Formula; Space group; Case; measured; Method; Result
Ta2O5; -; (010) film, about 13 Å thick; -; GGA-PBEsol; "lattice constant a 3.848 Å; cell length b 3.875 Å; mean NN distance 1.923 Å; geometric thickness (center to center of the outermost atoms) 10.99 Å"
ScInSi2O7; No. 5; Cd_In, 1 in 4; -; SevenNet-l3i5 (machine-learned potential); energy of substitution 1.98 eV
AgCuAl3; P3m1; -; -; PET-OMat-S (machine-learned potential); E_f -0.06 eV per atom
TiNbC2; P2/m; -; -; GGA-PBE; average DOS within approximately ±0.4 eV of the Fermi level 0.309 states/eV per atom
In5NP3As(010); No. 44; 8.2 Å film; -; r2SCAN+D3(BJ); electron affinity (EA) 4.49 eV
ordered Ga0.75Al0.25As0.5P0.5(010); No. 8; 5.9 Å film; -; r²SCAN; ionisation energy 5.54 eV
ordered Hf0.25Zr0.75O2; No. 38; neutral v_O (site 1 of 6), 24-atom cell; -; HSE06@PBE; "theoretical max. energy gap near EF 3.741 eV; theoretical HOMO-LUMO energy gap ΔEHL 2.128 eV"
EuTe (europium(II) telluride); No. 225; (001) slab, 9.6 Å film; -; revPBE; net magnetization 3.50 μB per atom
half-Heusler ScAuSn; F-43m; -; a = 6.422 Å (MgAgAs type, X-ray powder diffraction); GGA-PBEsol; lattice constant a 6.420 Å
ordered InP0.75As0.25; No. 160; Ga_In (site 4 of 4), 1 in 16; -; r²SCAN; "lattice constant a 4.191 Å; cell length c 41.07 Å; doped-site bond distance d_avg, averaged over the 4 nearest neighbours 2.428 Å; relative change in volume per atom -1.410 %"
C14 ScOs2; -; -; a = 5.179, c = 8.484 Å (C14); r²SCAN; "lattice constant a 5.173 Å; cell length c 8.570 Å"
MoSSe; No. 186; -; -; optB88-vdW; conduction-band effective mass 0.55 m_0
t-zirconium dioxide; -; Ti_Zr, 1 in 8; -; GGA-PBEsol; "doped-site bond distance d_avg, averaged over the 4 nearest neighbours 1.876 Å; relative change in volume per atom -1.744 %"
TiTaAlC(11-20); No. 164; 6.2 Å film; -; GGA-PBE; surface energy σ 2.59 J/m^2
CSi3; No. 156; -; -; r²SCAN; "lattice constant a 3.403 Å; cell length c 5.866 Å"
rutile titania(110); No. 136; 9.7 Å film; bulk TiO2 (rutile, P42/mnm): band gap 3.0 eV (direct); HSE03; theoretical bandgap 2.64 eV